Task: estimate the r2SCAN+rVV10 result for C₂₆H₂₆Cu₂N₈O₈ [P1̄].
Answer: closest C–H contact distance 1.08 angstrom, closest C–O contact distance 1.24 angstrom, closest C–N contact distance 1.33 angstrom, minimum C–C interatomic distance 1.36 angstrom and closest Cu–N contact distance 1.95 angstrom

Q: What does DFT-r2SCAN give for Rh2PtGe [Cmcm]?
A: The Rh magnetic moment is 0.35 μB and the Pt magnetic moment is 0.19 μB.

Task: estimate the DFT-r2SCAN result for Ca₅Ga₂Sb [I4/mcm].
Answer: net magnetic moment μ 0.24 μ_B/atom

Q: What does DFT-r2SCAN give for LiCe₃S₆ [Cmc2₁]?
A: The ⟨V_Bader⟩(Li) is 3.9 Å³, the ⟨V_Bader⟩(Ce) is 19.0 Å³ and the ⟨V_Bader⟩(S) is 29.6 Å³.

Q: What does r2SCAN+U give for Ni₂FeTaO₆ [R3]?
A: The elastic modulus c15 is -0.1 GPa.

Task: estimate the DFT-r2SCAN result for BZO [Imma].
Answer: electron effective mass along a 0.55 m₀, electron effective mass along [001] 0.55 m₀ and electron effective mass along b 0.58 m₀

Task: estimate the DFT-r2SCAN result for Ca₂Cu₃Si₂ [C2/m].
Answer: reflectivity for light of wavelength 450 nm 43 %, reflectivity for light of wavelength 550 nm 49 %, reflectivity for light of wavelength 633 nm 53 % and reflectivity for light of wavelength 650 nm 54 %

Q: What does DFT-r2SCAN give for Nb2Pd4Pt [C2/m]?
A: The cell volume per atom is 15.6 Å³ per atom.

Task: estimate the DFT-HSE06 result for γ-manganese(III) oxyhydroxide [P2₁/c].
Answer: theoretical band gap 3.24 eV

Task: estimate the DFT-r2SCAN result for YCo₂RhB [P4/mmm].
Answer: E_form -0.39 eV per atom

Q: What does DFT-r2SCAN give for Y₂Ni₄ZnSn₃ [P4̄m2]?
A: The Y 4d orbital occupancy per atom is 2.1, the occupied Y 4d band centre relative to EF is -2.27 eV, the Ni 3d orbital occupancy per atom is 9.0, the occupied Ni 3d band centre relative to EF is -1.74 eV, the Zn 3d orbital occupancy per atom is 10 and the occupied Zn 3d band centre relative to EF is -7.19 eV.

Q: What does DFT-r2SCAN give for Ta2V3Mn [P63/mmc]?
A: The average Bader charge of Ta is 0.37 e, the average Bader charge of V is 0.17 e and the average Bader charge of Mn is -1.26 e.